Calculated properties

At the r2SCAN ΔSCF level, an O atom (bonded to 2 Hf at 2.10 to 2.11 Å and 2 Mo at 2.12 to 2.18 Å; 2.6 Å from the defect's centre; 1.7 Å into the monoclinic HfO2(010) from the electrode's outer plane) at interstitial O (1.5 Å outside the electrode's outer plane) in a stack of Mo(110)–monoclinic HfO2(010)–Mo(110) junction with O added at an areal density of 5.6 nm⁻² (remark: atoms' shifts narrowly missed their lab check; one small model of the interface) shows an E_B(O 1s, with defect) − E_B(O 1s, same atom without defect) of -0.13 eV.
At the r2SCAN ΔSCF on r2SCAN+rVV10 geometries level, an O atom (in C5H5F3O2; bonded to H and C; donating an H bond to O) of reacted trifluoroacetylacetone (enol) (turned into C6H8F3O2 (with CH3 from the slab, on Si)) on α-cristobalite SiO2(101) with 2.4 OSiMe3 and 2.4 OH per nm² (coverage 0.61 per nm²) (remark: not checked against measurements; one of several forms of this termination; other products may be lower) shows a core-level O 1s binding-energy shift (relative to O bonded to H and C in gaseous Htfac) of -1.44 eV, an initial-state part of the O 1s shift (relative to O bonded to H and C in gaseous Htfac) of -0.99 eV and a final-state (screening) part of the O 1s shift (relative to O bonded to H and C in gaseous Htfac) of -0.45 eV.
At the PBEsol ΔSCF on HSE06 geometries level, an O atom (bonded to 1 H at 1.01 Å and 2 Ge at 1.89 to 1.98 Å; bonded to the added H; 0.6 Å into the amorphous GeO2 from the interface) at interstitial H (charge +1; 1.0 Å into the amorphous GeO2 from the interface) in a stack of Ge(001) with an overlayer of GeO2 (remark: atoms' shifts narrowly missed their lab check; one small model of the interface) shows an E_B(O 1s, with defect) − E_B(O 1s, same atom without defect) of 2.08 eV, an O 1s chemical shift due to initial-state effects, relative to the same atom in the defect-free system of 1.87 eV and an O 1s chemical shift due to final-state effects, relative to the same atom in the defect-free system of 0.21 eV.
At the PBEsol ΔSCF on r2SCAN+rVV10 geometries level, an O atom (in CHO2; bonded to C, and to 2 Hf of the surface) of reacted HCOOH (split into CHO2 (on Hf) and H (on N)) on aminated monoclinic HfO2(001), with 3.8 bridging NH2 and 3.8 bridging OH per nm² (coverage 0.95 per nm²) (remark: not checked against measurements; the surface is metastable, as it has a lower form; other products may be lower) shows a chemical shift ΔE_b of the oxygen 1s binding energy relative to oxygen bonded to carbon in HCOOH vapour of -1.83 eV.
At the PBEsol ΔSCF on r2SCAN+rVV10 geometries level, an O atom (in CH4InO; bonded to H and In; accepting 2 H bonds from O) of the adsorbed product of the step O-InMe2* + H2O → O-InMe(OH)* + CH4 (earlier: InMe3 binds at O-H and loses Me as CH4) on hydroxylated rutile SnO2(110), with 4.7 terminal OH and 4.7 bridging OH per nm² (coverage 0.78 per nm²) (remark: not checked against measurements; the product may have lower forms) shows an O 1s CLS relative to O coordinated to 2 H in an isolated H2O molecule of -2.57 eV.
According to HSE06 ΔSCF, an O atom (bonded to 1 Si at 1.61 Å and 1 Al at 1.76 Å with an angle of 131°; 3.0 Å from the defect's centre; 0.2 Å into the amorphous Al2O3 from the interface) at a Si dangling bond (backed by two Si and one O) with P in place of the Si (charge -1; spin moment 1 μB; 0.8 Å into the Si from the interface) in a stack of Al2O3 on Si(001) (remark: atoms' shifts narrowly missed their lab check; one small model of the interface; the mean of any spin-split line; includes a wider rearrangement of the stack) has a core-level shift (CLS) of O 1s from its mean binding energy inside the pristine (defect-free) amorphous Al2O3 of -1.63 eV.
According to HSE06 ΔSCF on r2SCAN geometries, an O atom (neighbours Ga at 1.86 Å (which has 5 O), In at 2.07 Å (4 O), In at 2.16 Å (5 O); 2.78 Å from the defect) at an O vacancy (charge 0; the missing O was bonded to 3 In and 1 Ga; nearest metals Ga at 1.6 Å, In at 2.1 Å, In at 2.3 Å, In at 2.6 Å and In at 3.2 Å) in amorphous InGaO_x (In/Ga = 1/1) (remark: not checked against measurements; a learned potential made the glass) has an O 1s core-level shift (CLS) from the mean O binding energy in the pristine film of -0.17 eV.
According to HSE06 ΔSCF on r2SCAN geometries, an O atom (neighbours Ga at 1.85 Å (which has 4 O), Ga at 1.94 Å (5 O), Ga at 2.05 Å (5 O); 2.5 Å from the defect) at an O vacancy (charge +2; the missing O was bonded to 3 Ga; nearest metals Ga at 2.2 Å, Ga at 2.5 Å, Ga at 2.5 Å, Ga at 3.0 Å and Ga at 3.6 Å) in Ga2O3 in the amorphous state (remark: not checked against measurements; a learned potential made the glass; without the cell's charged background, about 0.2 eV higher per unit of positive charge) has an O 1s core-level shift (CLS) from the mean O binding energy in the pristine film of -0.66 eV.
According to r2SCAN ΔSCF on HSE06 geometries, an O atom (bonded to 1 H at 0.98 Å, 1 Ga at 2.11 Å, 1 In at 2.24 Å and 1 Hf at 2.33 Å; bonded to the added H; 1.9 Å into the amorphous In3GaZn2O8 from the interface) at N on O's site with added H (charge +5; spin moment 1 μB; 1.8 Å into the amorphous In3GaZn2O8 from the interface) in a stack of amorphous HfO2 on amorphous In3GaZn2O8 (remark: atoms' shifts narrowly missed their lab check; one small model of the interface; the mean of any spin-split line; includes a wider rearrangement of the stack; atoms move off their sites) has an E_B(O 1s, with defect) − E_B(O 1s, same atom without defect) of 2.46 eV.
According to r2SCAN ΔSCF, lanthanum replacing aluminum neighboring zinc replacing aluminum (La(Al)–Zn(Al)) in sapphire (alumina) (charge -1, atom: O with 2 Al at 1.78 to 1.88 Å, 1 Zn at 2.07 Å and 1 La at 2.12 Å, 2.1 Å from the defect) (remark: such values missed their lab check) has an O 1s core-level binding energy shift from the defect-free crystal of -1.51 eV, an initial-state O 1s binding-energy shift with respect to the pristine crystal of -1.19 eV and a final-state term of the O 1s CLS (referenced to the defect-free bulk) of -0.32 eV.
According to HSE06 ΔSCF on r2SCAN geometries, an O atom (neighbours Zn at 2.05 Å (which has 4 O), In at 2.16 Å (5 O), In at 2.16 Å (5 O), In at 2.38 Å (6 O); 2.57 Å from the defect) at an O vacancy holding one H (charge -1; as H on metal; the missing O was bonded to 1 Ga and 2 Zn; nearest metals Zn at 1.6 Å, Ga at 1.6 Å, Zn at 2.6 Å, Zn at 2.7 Å and Zn at 3.4 Å) in amorphous oxide with a metal composition of In:Ga:Zn = 2:1:1 (remark: not checked against measurements; a learned potential made the glass; it may ionize in a larger cell; metals trap two of the electrons, and in HSE06 such forms are almost never as stable as charge +1; without the cell's charged background, about 0.2 eV higher per unit of positive charge) has an O 1s core-level shift (CLS) from the mean O binding energy in the pristine film of -0.45 eV.
At the r2SCAN ΔSCF on HSE06 geometries level, an O atom (bonded to 2 Al at 1.80 to 1.83 Å and 1 Ga at 1.95 Å; 2.6 Å from the defect's centre; 1.2 Å into the amorphous Al2O3 from the interface) at an O vacancy (charge 0; 0.8 Å into the β-Ga2O3 from the interface) in a stack of amorphous Al2O3 on (-201) β-Ga2O3 (remark: atoms' shifts narrowly missed their lab check; one small model of the interface; the glass has partly ordered) shows an E_B(O 1s, with defect) − E_B(O 1s, same atom without defect) of 0.27 eV.
According to LAK ΔSCF on r2SCAN geometries, an O atom (neighbours In at 2.08 Å (which has 5 O), Ga at 2.11 Å (5 O), In at 2.14 Å (5 O), Zn at 2.14 Å (4 O); 2.79 Å from the defect) at an O vacancy (charge +2; the missing O was bonded to 1 In, 1 Ga and 1 Zn; nearest metals Zn at 2.3 Å, In at 2.4 Å, Ga at 2.6 Å, In at 3.0 Å and In at 3.2 Å) in amorphous oxide with a metal composition of In:Ga:Zn = 2:3:1 (remark: not checked against measurements; a learned potential made the glass; includes a lasting rearrangement of the glass; without the cell's charged background, about 0.2 eV higher per unit of positive charge) has an O 1s core-level shift (CLS) from the mean O binding energy in the pristine film of -0.04 eV.
At the LAK ΔSCF on r2SCAN geometries level, an O atom (neighbours Ga at 1.81 Å (which has 4 O), In at 2.08 Å (5 O), In at 2.26 Å (5 O); 2.54 Å from the defect) at an O vacancy (charge 0; the missing O was bonded to 2 In and 1 Ga; nearest metals Ga at 1.5 Å, In at 1.8 Å, In at 2.3 Å, Ga at 3.4 Å and Ga at 3.4 Å) in amorphous InGaO_x (In/Ga = 1/2) (remark: not checked against measurements; a learned potential made the glass) shows an O 1s core-level shift (CLS) from the mean O binding energy in the pristine film of -0.48 eV.
According to r2SCAN ΔSCF on HSE06 geometries, an O atom (bonded to 3 Al at 1.71 to 1.84 Å; 2.3 Å from the defect's centre; 2.8 Å into the amorphous Al2O3 from the interface) at an O vacancy (charge +2; 2.6 Å into the amorphous Al2O3 from the interface) in a stack of bilayer of a-Al2O3 on top of a-SiO2 (remark: atoms' shifts narrowly missed their lab check; one small model of the interface; not converged with the cell's size) has an E_B(O 1s, with defect) − E_B(O 1s, same atom without defect) of 2.32 eV.
According to r2SCAN ΔSCF on HSE06 geometries, an O atom (bonded to 2 Ga at 1.88 to 1.89 Å and 1 Zn at 1.94 Å; 3.2 Å from the defect's centre; 1.1 Å into the amorphous InGaZnO4 from the interface) at an O vacancy with added S (charge 0; 0.3 Å into the amorphous Al2O3 from the interface) in a stack of bilayer of a-Al2O3 on top of a-InGaZnO4 (remark: atoms' shifts narrowly missed their lab check; one small model of the interface; includes a wider rearrangement of the stack) has an E_B(O 1s, with defect) − E_B(O 1s, same atom without defect) of -0.25 eV.
At the RPBE ΔSCF on r2SCAN+rVV10 geometries level, an O atom (bonded to H and C, and to W of the surface) of intact adsorbed CF3COOH on clean (110) surface of tungsten (0.88 nm⁻² coverage) (remark: not checked against measurements) shows an O 1s BE shift (adsorbate-free surface WF added, ref. O bound to H and C in CF3COOH gas) of -2.98 eV.
According to r2SCAN ΔSCF on HSE06 geometries, an O atom (bonded to 1 H at 0.97 Å and 2 In at 2.10 to 2.15 Å; bonded to the added H; 1.1 Å into the amorphous In3GaZn2O8 from the interface) at an O vacancy with added 2 H (charge +4; 2.3 Å into the amorphous In3GaZn2O8 from the interface) in a stack of bilayer of a-Al2O3 on top of a-In3GaZn2O8 (remark: atoms' shifts narrowly missed their lab check; one small model of the interface; includes a wider rearrangement of the stack; an unsure alignment; the passivant doesn't stay bonded at the defect; the defect has rebonded away from its first site) has an E_B(O 1s, with defect) − E_B(O 1s, same atom without defect) of 2.83 eV.
According to r2SCAN ΔSCF on HSE06 geometries, an added O atom (bonded to 1 H at 0.96 Å and 1 Si at 1.61 Å with an angle of 123°; 5.0 Å into the amorphous SiO2 from the interface) at a Si dangling bond (backed by three O) with added OH (charge 0; 5.4 Å into the amorphous SiO2 from the interface) in a stack of nitrided SiO2 on Si(001) (remark: atoms' shifts narrowly missed their lab check; one small model of the interface) has a core-level shift (CLS) of O 1s from its mean binding energy inside the pristine (defect-free) amorphous SiO2 of -0.11 eV.
At the r2SCAN ΔSCF on r2SCAN+rVV10 geometries level, an O atom (bonded to C; O-C 1.16 Å; one of 3 alike) of intact adsorbed Ni(CO)4 on bare (010) surface of NiSi (space group Pnma, b < a and b < c) (0.89 nm⁻² coverage) (remark: not checked against measurements; the thin slab distorts; the surface is metastable, as it has a lower form; partly dissociated, with a bond stretched by over 18%; at best metastable, as a reacted form is lower) shows a ΔBE(O 1s) vs. O bonded to C in Ni(CO)4(g) (adsorbate-free surface work function Φ added) of -3.62 eV, an O 1s BE shift, initial-state part (adsorbate-free surface WF added, reference: O bonded to C in gas-phase Ni(CO)4) of -0.48 eV and an electronic relaxation part of the work-function-corrected oxygen 1s XPS shift vs. O attached to C in Ni(CO)4 vapour (Φ of the adsorbate-free surface added) of -3.14 eV.
According to r2SCAN ΔSCF on HSE06 geometries, an O atom (bonded to 2 Si at 1.67 to 1.68 Å with an angle of 139°; 1.7 Å from the defect's centre; at the interface) at a Si dangling bond (backed by two Si and one O) (charge 0; spin moment 1 μB; 0.7 Å into the Si from the interface) in a stack of Si(001) with an overlayer of HfSiO4 (remark: atoms' shifts narrowly missed their lab check; one small model of the interface; the mean of any spin-split line) has an E_B(O 1s, with defect) − E_B(O 1s, same atom without defect) of -0.08 eV.
According to r2SCAN ΔSCF, phosphorus replacing silicon neighboring an oxygen vacancy (P(Si)–V(O)) in zircon-type ZrSiO4 (charge +1, atom: O with 1 P at 1.60 Å and 2 Zr at 2.28 Å, 1.6 Å from the defect) (remark: such values missed their lab check) has an O 1s core-level binding energy shift from the defect-free crystal of 0.61 eV, an initial-state O 1s binding-energy shift with respect to the pristine crystal of 0.87 eV and a final-state term of the O 1s CLS (referenced to the defect-free bulk) of -0.26 eV.
At the r2SCAN ΔSCF level, an O atom (neighbours Ga at 1.88 Å (which has 4 O), In at 2.07 Å (5 O), In at 2.12 Å (5 O); 2.76 Å from the defect) at an O vacancy with one H 4.1 Å away (charge +1; as H on metal; the missing O was bonded to 2 Ga and 1 Zn; the metals nearest to the vacant site are Zn at 2.0 Å, Ga at 2.5 Å, Ga at 3.3 Å, In at 3.6 Å and In at 3.7 Å) in amorphous InGaZnO4 of low density (4.75 g/cm³) (remark: not checked against measurements; a learned potential made the glass; includes a lasting rearrangement of the glass; without the cell's charged background, about 0.2 eV higher per unit of positive charge) shows an O 1s core-level shift (CLS) from the mean O binding energy in the pristine film of 0.09 eV.
According to r2SCAN ΔSCF, an O atom (neighbours Ga at 1.93 Å (which has 3 O), Ga at 1.97 Å (4 O), Zn at 2.10 Å (5 O), In at 2.27 Å (5 O); 2.87 Å from the defect) at an O vacancy (charge 0; the missing O was bonded to 2 Ga and 1 Zn; nearest metals Ga at 1.5 Å, Ga at 1.5 Å, Zn at 2.0 Å, Ga at 2.9 Å and Zn at 3.5 Å) in amorphous oxide with a metal composition of In:Ga:Zn = 1:3:2 (remark: not checked against measurements; a learned potential made the glass) has an O 1s core-level shift (CLS) from the mean O binding energy in the pristine film of 0.28 eV.
According to HSE06 ΔSCF on r2SCAN geometries, zinc replacing indium neighboring zinc replacing indium (Zn(In)–Zn(In)) in bixbyite indium oxide (space group Ia-3, no. 206) (charge 0, on the In site with 6 O at 2.13 to 2.23 Å, atom: O with 1 O at 1.52 Å, 1 Zn at 2.06 Å and 2 In at 2.43 to 2.45 Å, 2.1 Å from the defect) (remark: such values missed their lab check) has an O 1s core-level binding energy shift from the defect-free crystal of 2.14 eV.
According to HSE06 ΔSCF on r2SCAN geometries, an O atom (neighbours Ga at 1.83 Å (which has 4 O), Ga at 1.85 Å (5 O), Ga at 1.98 Å (4 O); 2.53 Å from the defect) at interstitial H (charge -1; as H on metal; nearest metals Ga at 1.6 Å, Ga at 2.5 Å, Zn at 2.6 Å, Ga at 2.9 Å and Ga at 3.1 Å) in amorphous GaZnO_x (Ga/Zn = 2/1) (remark: not checked against measurements; a learned potential made the glass; usually not the lowest form at this charge; without the cell's charged background, about 0.2 eV higher per unit of positive charge) has an O 1s core-level shift (CLS) from the mean O binding energy in the pristine film of -0.17 eV.
According to PBEsol ΔSCF on HSE06 geometries, an O atom (bonded to 1 H at 0.96 Å and 2 Al at 1.76 to 1.98 Å; bonded to the added H; 1.3 Å into the amorphous Al2O3 from the interface) at interstitial H (charge +1; 0.3 Å into the amorphous Al2O3 from the interface) in a stack of As-terminated In0.5Ga0.5As(001) capped with Al2O3 (remark: atoms' shifts narrowly missed their lab check; one small model of the interface; the alloy is an ordered stand-in; includes a wider rearrangement of the stack) has an E_B(O 1s, with defect) − E_B(O 1s, same atom without defect) of 1.63 eV, an O 1s chemical shift due to initial-state effects, relative to the same atom in the defect-free system of 1.16 eV and an O 1s chemical shift due to final-state effects, relative to the same atom in the defect-free system of 0.47 eV.
According to HSE06 ΔSCF on r2SCAN geometries, an O atom (neighbours Zn at 1.88 Å (which has 4 O), In at 2.01 Å (4 O), In at 2.15 Å (6 O); 2.73 Å from the defect) at an O vacancy holding two H (charge 0; as two H on metals; the missing O was bonded to 3 In and 1 Zn; nearest metals Zn at 1.9 Å, In at 2.1 Å, In at 2.2 Å, In at 2.8 Å and In at 3.0 Å) in amorphous InZnO_x (In/Zn = 1/1) (remark: not checked against measurements; a learned potential made the glass) has an O 1s core-level shift (CLS) from the mean O binding energy in the pristine film of -0.02 eV.
According to LAK ΔSCF on r2SCAN geometries, an O atom (neighbours Zn at 1.90 Å (which has 4 O), Zn at 1.98 Å (4 O), Zn at 2.04 Å (4 O), Zn at 2.05 Å (5 O)) in amorphous InZnO_x (In/Zn = 1/3) (pristine, quenched model 5) (remark: not checked against measurements; a learned potential made the glass) has an O 1s core-level shift (CLS) from the mean O binding energy in the pristine film of -0.24 eV.
At the HSE06 ΔSCF level, an O atom (bonded to 1 Al at 1.77 Å and 2 Zn at 1.88 to 2.02 Å; 2.8 Å from the defect's centre; 0.4 Å into the amorphous Al2O3 from the interface) at an O vacancy (charge 0; 0.1 Å into the amorphous Al2O3 from the interface) in a stack of bilayer of a-Al2O3 on top of a-InGaZn4O7 (remark: atoms' shifts narrowly missed their lab check; one small model of the interface; includes a wider rearrangement of the stack) shows an E_B(O 1s, with defect) − E_B(O 1s, same atom without defect) of -0.51 eV.
At the HSE06 ΔSCF level, an O atom (bonded to 2 Si at 1.61 to 1.62 Å with an angle of 132°; 2.2 Å from the defect's centre; 5.7 Å into the amorphous SiO2 from the other interface) at an O vacancy (charge 0; 5.8 Å into the amorphous SiO2 from the interface) in a stack of o-Hf0.5Zr0.5O2(100) on a-SiO2 (remark: atoms' shifts narrowly missed their lab check; one small model of the interface; the alloy is an ordered stand-in; includes this model's interface dipole) shows an O 1s core-level binding energy shift, referenced to the mean line inside orthorhombic Hf0.5Zr0.5O2 without the defect of 1.59 eV.
According to PBEsol ΔSCF on r2SCAN+rVV10 geometries, an O atom (in C3H8AlO2; bonded to H and Al; accepting an H bond from O) of the adsorbed product of the step O-AlMe(OiPr)* + H2O → O-Al(OH)(OiPr)* + CH4 (earlier: AlMe2(OiPr) monomer binds at O-H and loses Me as CH4) on hydroxyl-terminated hexagonal La2O3(0001) with a surface OH density of 10.0 nm⁻² (0.83 nm⁻² coverage) (remark: not checked against measurements; one of several forms of this termination; the surface is metastable, as it has a lower form; the product may have lower forms; a little less sure, as it converged slowly) has an O 1s CLS relative to O coordinated to 2 H in an isolated H2O molecule of -4.12 eV.